Computed values

Compound  Symmetry  System  Method  Remark  Result
amorphous SiO2 with 4.1 OH per nm²  -  reaction PH3 → PH2* + H* (with the H going to the surface's O, opening one of the surface's Si-O bonds), 1.45 nm² cell, gas at 10 Pa  transition-state theory on optB88-vdW//r2SCAN+rVV10  r2SCAN+rVV10 missed its lab check on sticking probabilities; one patch of a glass that a learned potential made; the product can fall back, so it assumes a further step that takes 1 s; the slab has a lower form  log₁₀ of the net reaction rate per surface site (s⁻¹) at 150 °C, side reactions ignored -21.2; log₁₀ of the net reaction rate per surface site (s⁻¹) at 250 °C, side reactions ignored -18.5; log₁₀ of the net reaction rate per surface site (s⁻¹) at 350 °C, side reactions ignored -17.3; log₁₀ of the net reaction rate per surface site (s⁻¹) at 450 °C, side reactions ignored -16.4
orthorhombic Hf0.5Zr0.5O2 between W(001) electrodes  -  Zr atom (bonded to 5 O at 2.11 to 2.31 Å and 1 W at 3.58 Å; 2.1 Å into the orthorhombic Hf0.5Zr0.5O2 from the electrode's outer plane that the polarization points away from) in a stack  LAK ΔSCF on r2SCAN geometries  atoms' shifts narrowly missed their lab check; one small model of the interface; a final state screened by an electron from the metal, up to 1 eV under the poorly screened one; the oxide's binding energies are probably too high  EB^F(Zr 3d, solid) − EB^V(Zr 3d, ZrF4 gas) -10.21 eV
Si(100)-(2×1), with one H on each dimer atom  -  surface Si atom (bonded to H and 2 Si, and to Cl of the adsorbate; level with the adsorbate-free surface's top heavy atom) beside reacted GeCl4 (split into Cl3Ge (on Si) and Cl (on Si)), coverage 0.85 per nm²  HSE06 ΔSCF on r2SCAN+rVV10 geometries  its lab check passed, but had no case like this; other products may be lower  Si 2p3/2 XPS binding energy referred to the vacuum level of the surface before adsorption and calibrated to a single measured peak 105.06 eV; ΔEB(Si 2p3/2) relative to the substrate line 1.15 eV
B3NiW3  Cmcm  r2SCAN structure, axes a < b < c  r2SCAN+SOC  -  vF (Fermi-surface average) 4.89 ×10⁵ m/s
the gas-phase dissociation InMe(NH2) → In(NH2) + CH3  -  -  B2GP-PLYP-D3(BJ)//ωB97X-D3(BJ)  not checked against measurements  bond dissociation energy (BDE) at 0 K 0.69 eV
reaction of the silicon oxynitride model cluster Si(OSiH3)3-NHSiH3 with aqueous HF2⁻ to break the Si–N bond  -  3 further explicit waters, etchant at 1 mol/L, associative path  r2SCAN-D4/SMD//B3LYP-D4  this method missed its lab check; the change with temperature is unreliable; ωB97M-V's Si-N barriers are far below those from measured etch rates  log10 of the reaction rate per bond in 1/s from the Eyring equation at 80 °C with 1 M etchant 5.2
Ge-substituted Al0.67Sc0.33N in the zinc blende structure, 18.8% of cation sites, charge-balanced by empty cation sites (6.25% of cation sites)  -  stress-free, one quasi-random Al20Sc16Ge9N48 cell  r2SCAN  not checked against measurements  a-axis length 4.558 Å
tungsten (110) surface, bare before adsorption, with 3.5 × 10¹⁴ Cl atoms/cm² adsorbed  -  0.85 nm² cell  r2SCAN+rVV10  -  Bader charge state (average net charge) of newly added Cl attached to 3 W -0.64 e; mean Cl-W bond length for added chlorine bonded to 3 W 2.552 Å
CH2C(CH2)NCCHN/δ-Ni2Si(100) (Ni-terminated, axes b < a < c)  -  -  rev-vdW-DF2  this method missed its lab check  reaction energy to form it from the gases CH4, NH3 and H2 6.49 eV
rock-salt TiC  Fm-3m  (110) top surface, current along [1-10], single crystal with fully diffuse surfaces  r2SCAN + a Boltzmann size-effect model  not checked against measurements; its bulk resistivity comes from a calculation that missed its lab check  electrical resistivity as a 5 nm thin film at 295 K 33.9 micro-ohm cm; electrical resistivity as a 10 nm thin film at 295 K 23.9 micro-ohm cm; electrical resistivity as a 20 nm thin film at 295 K 18.0 micro-ohm cm
cubic SiC (3C, F-43m) with 6.25% of the carbon atoms replaced by gallium (3.0×10²¹ cm⁻³)  -  periodic array of neutral dopants, at the undoped r2SCAN lattice, no spin-orbit coupling  r2SCAN  not checked against measurements; its carriers are neither clearly free nor bound; the valence band edge is ill-defined  computed mean energy of the second-lowest impurity band in the gap (above the valence band edge) 1.00 eV; computed bottom of the second-lowest impurity band in the gap (above the valence band edge) 0.62 eV; computed top of the second-lowest impurity band in the gap (above the valence band edge) 1.37 eV; filling of the second-lowest impurity band in the gap 76 %; share on Ga of the second-lowest impurity band in the gap 30 %; share on Ga's neighbors of the second-lowest impurity band in the gap 24 %
Hf0.5Zr0.5O2:Ni (9.38 cat%) in the monoclinic P21/c phase with compensating V_O on 4.69% of sites  -  stress-free, one quasi-random Zr15Hf14Ni3O61 cell  r2SCAN  not checked against measurements  tr(ε∞)/3 4.64
V_O in amorphous Ga-Zn-O (Ga:Zn = 1:1 at. ratio)  -  162-atom sample no. 2  HSE06 (relaxed in HSE06)  a learned potential made the glass; not checked against measurements; corrected for the glass's own relaxation  long-range migration enthalpy Em from the ground-state site, q = +2 1.82 eV
the aqueous cleavage of the Si-O bond of Si(OH)F2-OSiH3 (a cluster model of SiO2) by F⁻  -  2 further explicit waters, etchant at 1 mol/L, associative path  PBE0-D3(BJ)/SMD//B3LYP-D4  this method missed its lab check  Gibbs free energy of the reactant complex relative to the separated reactants at 25 °C -10.4 kJ/mol; Gibbs free energy of the first transition state (Si-F bond formation) relative to the separated reactants at 25 °C 7.8 kJ/mol; free-energy difference at 25 °C (first intermediate, an adduct, minus separated reactants) -23.2 kJ/mol; ΔG of the second intermediate vs. separated reactants (adduct, 25 °C) 13.3 kJ/mol; relative Gibbs energy of transition state 3 (Si-O cleavage and 2 H transfers, separated reactants = 0, 25 °C) 48.8 kJ/mol; Gibbs free energy of the product complex relative to the separated reactants at 25 °C -20.6 kJ/mol
monoclinic HfO2  P2_1/c  Al_Hf-V_O pair, charge 0, spin 1/2, on the O site with 3 Hf at a mean 2.08 Å, about C1 symmetry, nucleus: O with 3 Hf at 2.06 to 2.10 Å, 2.1 Å from the atom with the most spin  HSE06  -  principal component of A(¹⁷O) with the smallest absolute value -3.54 MHz; ¹⁷O principal hyperfine coupling constant (middle by magnitude) -4.10 MHz; largest-magnitude principal value of the ¹⁷O hyperfine tensor -13.8 MHz; core spin-polarisation contribution to A_iso(¹⁷O) 1.33 MHz
SiH-covered Si-terminated NiSi2(111)  -  1.15 nm² cell  rev-vdW-DF2  at best metastable in rev-vdW-DF2  work function for an areal density of 11.3 adsorbates per nm² 4.30 eV; q_Bader per adsorbate (average, 11.3 nm⁻²) 0.05 e
clean C54-TiSi2(001)  -  C atom (bonded to 2 O and C, and to Si of the surface) of intact adsorbed acetic acid, coverage 0.64 per nm²  RPBE ΔSCF on r2SCAN+rVV10 geometries  not checked against measurements; the thin slab distorts; the surface is metastable, as it has a lower form  chemical shift of the carbon 1s binding energy relative to C with 2 O and one C as neighbours in AcOH vapour after adding the work function of the surface without adsorbate -4.13 eV
the gas-phase dissociative ionization e⁻ + AlMe(NH2)2 → Al(NH2)2⁺ + CH3 + 2 e⁻  -  -  r2SCAN-D4//ωB97X-D3(BJ)  not checked against measurements  thermodynamic threshold (T = 0 K) 10.11 eV
an isolated pair of neutral S atoms  -  lowest electronic state found, relative to the separate atoms  scalar-relativistic ωB97M-V  not checked against measurements  interaction potential at an internuclear distance of 1 Å 69.88 eV; interaction potential at an internuclear distance of 1.1 Å 42.63 eV; interaction potential at an internuclear distance of 1.2 Å 24.25 eV; interaction potential at an internuclear distance of 1.3 Å 12.34 eV; interaction potential at an internuclear distance of 1.4 Å 4.851 eV; interaction potential at an internuclear distance of 1.5 Å 0.285 eV
F in place of one N atom in the top plane of the TiN(100) surface  -  F relaxes off the site  rev-vdW-DF2  this method missed its lab check on pure metals  substitution energy (F taken from gaseous HF minus ½ H2, N returned to gaseous NH3 minus 3/2 H2) 0.38 eV; segregation energy relative to the equivalent site 4.3 Å below the surface (negative if this site is favored) -1.36 eV
gas-phase dissociative electron attachment e⁻ + Hf(EtCp)(NMe2) → Hf(EtCp) + NMe2⁻  -  -  PBE0-D3(BJ)//ωB97X-D3(BJ)  not checked against measurements  thermodynamic threshold (T = 0 K) 3.37 eV
Rh  Fm-3m  free-standing (110) slab, 1.21 nm thick,, 9 atomic layers, with 9.8 O atoms/nm² adsorbed in an ordered layer on the top face  r2SCAN  not checked against measurements; magnetic here, unlike the bulk, perhaps spuriously  E_ads per O atom (vs. ½ O2, negative = exothermic, ZPE excluded) -1.65 eV
Ni_3 cluster on hydroxylated α-Al2O3(0001) with 15.3 bridging OH groups per nm²  -  lowest form found, unreacted with the surface  PBEsol  the same calculation in r2SCAN+rVV10 missed its lab check; may include a change of the surface itself  dissociation energy for loss of one atom as an isolated adatom 1.91 eV
interstitial C at the coincidence interface of Pnma NiSi(010) with two sheets of graphene  -  one solute atom per 1.13 nm², matched at 4:21 surface cells, rotated by 12.6°, graphene strained by 2.4% and 1%  rev-vdW-DF2  the same calculation in r2SCAN missed its lab check; an idealized interface, with no sites tried inside the graphene  Rice-Wang ΔW_sep per solute, solute retained on the cleaved NiSi surface (< 0 embrittling) 0.00 eV
AlCo  Pm-3m  interstitial F (F_i) diffusion, under 1 bar of F2, as if the solution stayed dilute and no compound formed  RPBE + harmonic transition-state theory on rescaled r2SCAN geometries and vibrations  not checked against measurements; run without spin, though r2SCAN would give the crystal moments  log₁₀[Φ/(atoms m⁻¹ s⁻¹)] at 100 °C -4.5; log₁₀[Φ/(atoms m⁻¹ s⁻¹)] at 400 °C 5.7; log₁₀[Φ/(atoms m⁻¹ s⁻¹)] at 800 °C 10.4
CH2-bridged OSG (SiCOH) with CH2 at 25% of the bridging sites (modeled as Si32C16O48H32)  -  reaction Si-O + HF → Si-F + H-O of one molecule with one Si-O bond, at one 1.62 Å bond picked for a low product, with the attacked Si bonded to 4 O, and the leaving O to 2 Si at an angle of 162° to the bond  r2SCAN+rVV10  barely checked against measurements; the glass is a bond-switching model; probably about 0.2 eV too low, to judge by coupled cluster on molecules  TS energy (relative to the isolated molecule and bare glass) 0.60 eV; transition-state energy above the molecule's lowest state beside the bond 1.04 eV
initially bare CoSi2(111), ending in a Si-Co-Si trilayer, after adsorbing 12.8 H per nm²  -  removal of one surface atom as SiH4(g), 1.10 nm² cell  rev-vdW-DF2//r2SCAN+rVV10  not checked against measurements; an upper bound  E_rem, lowest value among the sites found, any ligands sourced from the surface 2.35 eV
cubic SiC (3C, F-43m) with 3.7% of the carbon atoms replaced by phosphorus (1.8×10²¹ cm⁻³)  -  periodic array of neutral dopants, at the undoped r2SCAN lattice  r2SCAN  not checked against measurements  mean Δa/a0 (free cell) 0.708 %; fractional lattice constant change divided by dopant number density 3.95 Å³; computed energy gap change attributable purely to doping-induced lattice strain 0.014 eV
α-CaF2  -  Cl_F  r2SCAN with HSE06 band edges  an unsure finite-size correction; the carriers may be the host's own; a charge may not be stable; the host's gap may be too narrow  transition level (+4/+2) above Ev 0.42 eV; transition level (+4/+2) below Ec 9.03 eV
the aqueous cleavage of the Si-O bond of Si(OSiH3)F2-OSiH3 (a cluster model of SiO2) by H2O2 (keeping its O-O bond)  -  3 further explicit waters, etchant at 1 mol/L, an alternative to the lowest path found, associative path  LC-ωPBE-D3(BJ)/SMD//B3LYP-D4  this method missed its lab check  free energy of activation ΔG_act (25 °C, max. rise from reactants or any prior minimum) 84.4 kJ/mol
an isolated pair of neutral Te atoms  -  lowest electronic state found, relative to the separate atoms  scalar-relativistic CCSD(T)  not checked against measurements  interaction potential at an internuclear distance of 0.9 Å 500.0 eV; interaction potential at an internuclear distance of 1 Å 318.6 eV; interaction potential at an internuclear distance of 1.1 Å 206.4 eV; interaction potential at an internuclear distance of 1.2 Å 136.6 eV; interaction potential at an internuclear distance of 1.3 Å 91.98 eV; interaction potential at an internuclear distance of 1.4 Å 62.44 eV
splitting of a free OAc molecule into neutral CH3CO and O fragments  -  parent molecule: the neutral radical of the acetato ligand  r2SCAN-D4//ωB97X-D3(BJ)  not checked against measurements  bond dissociation energy (BDE) at 0 K 4.72 eV